Computed values

We ran HSE on HfPt₂P₂ (hafnium platinum phosphide) [P3̄m1, trigonal] and found that its electronic density of states near the Fermi level (within about 0.2 eV) is 0.342 states/eV per atom.
When Sr₂Pt₄SnGeSi₂ [P4̄m2, tetragonal] (under 16 GPa pressure) is calculated with GGA-PBEsol, the atomic volume is 17.5 A^3/atom.
We ran r2SCAN-L on the Co-Ag-Al compound Co₄Ag₃Al [Cm, monoclinic] (non-spin-polarized) (remark: doubtful: it includes the strain energy of another functional's geometry) and found that its energy difference ΔE relative to the calculation started from ferromagnetic (FM) order is 275.8 meV per Co atom.
We ran MS0 on CsInTe (cesium indium telluride) [Cmcm, orthorhombic] and found that its calculated electronic band gap is 0.00 eV.
We ran r²SCAN on TiW6Al [P4/mmm] and found that its crystallographic density Dx is 15.51 g cm⁻³, its average nearest-neighbor distance is 2.729 Å, its a-axis lattice constant is 4.471 Å, its cell length c is 6.310 Å and its average of the 8 shortest interatomic distances from the Ti site is 2.721 Å.
We ran HSE06+D3 on Zr₂TiS₃Se₃ [R3, rhombohedral] (+1% [112̄0] uniaxial strain, lateral dimensions fixed) and found that its calculated direct band gap is 1.487 eV, its strain energy Es is 0.765 meV/atom and its stress along the uniaxial loading direction (positive for tension) is 1.256 GPa.
When BaSr₃O₃ (barium strontium oxide) [Imm2, orthorhombic] is calculated with GGA-PBEsol, the relative energy E_rel (reference: R3m ordering) is -1.051 meV/atom.
When the Pu-In compound PuIn₃ [Pm3̄m, cubic] is calculated with GGA-PBEsol, the formation energy from the elements is -0.38 eV atom⁻¹.
When SrGeH₆ [Fm3̄m, cubic] is calculated with HSE, the Poisson's ratio (Hill) is 0.298, the longitudinal wave velocity of the polycrystalline aggregate is 4.614 km/s, the polycrystalline shear wave velocity is 2.476 km/s and the Debye temperature from elastic wave velocities is 324.4 K.
We ran r2SCAN+rVV10 on Hf₂VS₆ (hafnium vanadium sulfide) [R3̄, rhombohedral] (under 3 GPa pressure) and found that its net spin moment is 0.11 μB per atom.
When Zr₂RuGe₂ (zirconium ruthenium germanide) [P4/mbm, tetragonal] (-0.5% [110] uniaxial strain) is calculated with HSEsol, the atomic volume is 16.9 A^3/atom.
When Fe3AlGe2 [P6/mmm] (spins ferromagnetic) is calculated with WC (remark: doubtful: it includes the strain energy of another functional's geometry), the formation energy from the elements is -0.23 eV atom⁻¹.